Computed values

- Rb2LiLaCl6 [Fm-3m]: r2SCAN+rVV10 mean Bader basin volume (Rb) 30.7 Å³, mean Bader basin volume (Li) 3.5 Å³, mean Bader basin volume (La) 19.9 Å³, mean Bader basin volume (Cl) 34.3 Å³
- Li3CmBi2 [P-3m1]: DFT (r2SCAN) energy of formation -0.77 eV/atom
- La18Co28In3 [I4/mmm]: DFT (r2SCAN) (remark: metallic, and in good metals electrons carry most of the heat) bulk over shear modulus 3.11, longitudinal sound speed 3.70 km/s, transverse sound speed 1.76 km/s, mean sound speed 1.98 km/s, Debye temperature 215 K, minimum lattice thermal conductivity 0.54 W/(m K)
- NaHSe2 [P1]: r2SCAN shifted to the HSE06 gap refractive index at long wavelengths 2.31, electronic permittivity 5.32, refractive index at 589 nm 3.11, birefringence at long wavelengths 0.682, birefringence at 589 nm 2.197, onset of direct absorption at 1 per μm 2.12 eV
- AgAu4Sb [Cmmm]: DFT (r2SCAN) calculated band gap 0.00 eV
- CsPrHgSe3 [Cmcm]: r2SCAN+rVV10 electrons per atom (filled shells, Cs 5p) 6.0, band centre from the valence band top (filled shells, Cs 5p) -7.92 eV, electrons per atom (filled shells, Pr 5d) 1.9, electrons per atom (filled shells, Hg 5d) 9.9, band centre from the valence band top (filled shells, Hg 5d) -6.57 eV, electrons per atom (filled shells, Se 4p) 4.9
- Co4Rh3Ir2 [C2/m]: DFT (r2SCAN) mean Bader charge (Co) 0.32 e, mean Bader charge (Rh) -0.24 e, mean Bader charge (Ir) -0.29 e
- BaLa3In2 [Pm]: DFT (r2SCAN) electrons per atom (filled shells, In 5s) 1.3, band centre from the Fermi level (filled shells, In 5s) -5.11 eV, electrons per atom (filled shells, In 5p) 2.5, band centre from the Fermi level (filled shells, In 5p) -1.12 eV
- Cs2RbLaBr6 [P2_1/c]: r2SCAN+rVV10 shifted to the HSE06 gap onset of direct absorption at 1 per μm 5.95 eV, calculated onset above band gap 0.09 eV, onset of direct absorption at 10 per μm 6.01 eV, direct absorption at 589 nm 0.00 per μm, efficiency of an ideal solar cell 0.5 μm thick by direct absorption 0.0 %
- V2WRh9 [R-3m]: DFT (r2SCAN) (remark: metallic, and in good metals electrons carry most of the heat) bulk over shear modulus 1.89, longitudinal sound speed 6.33 km/s, transverse sound speed 3.53 km/s, mean sound speed 3.93 km/s, Debye temperature 489 K, minimum lattice thermal conductivity 1.3 W/(m K)
- C6H10N8O8Zn3 [P2_1/c]: r2SCAN+rVV10 elastic constant (C44) 8.9 GPa, elastic constant (C55) 4.6 GPa, elastic constant (C66) 32.0 GPa, elastic constant (C15) 10.4 GPa, elastic constant (C25) 6.7 GPa, elastic constant (C35) 2.0 GPa
- K2Nd2IrO7 [R-3c]: r2SCAN shifted to the HSE06 gap refractive index at 589 nm (across c) 2.79, refractive index at 589 nm (along c) 2.69